At the r2SCAN+rVV10 level, Sc3CI5 in P-1 shows a 3d-projected electron count per Sc site in the occupied bands of 1.8, an occupied Sc 3d band centre relative to the VBM of -3.05 eV, a 2p-projected electron count per C site in the occupied bands of 3.3, a 5p-projected electron count per I site in the occupied bands of 5.3 and an occupied I 5p band centre relative to the VBM of -3.89 eV. According to DFT-r2SCAN, Sc4NiBi2 in I4/mcm has a formation energy per atom of -0.64 eV per atom. At the r2SCAN+rVV10 shifted to the HSE06 gap level, Y2Te3 in P21/m shows a calculated onset energy in excess of the band gap Eg of 0.54 eV, a lowest photon energy with direct absorption coefficient α_dir ≥ 10 μm⁻¹ of 2.25 eV, a coefficient of direct absorption for 589 nm light of 3.7 per μm and a limiting efficiency of a 0.5-micrometre-thick solar cell based on the direct absorption spectrum of 20.5 %. At the DFT-r2SCAN level, Y3Ir2Ge3 in Cmcm shows a ⟨q_Bader⟩(Y) of 1.71 e, a ⟨q_Bader⟩(Ir) of -1.61 e and a ⟨q_Bader⟩(Ge) of -0.64 e.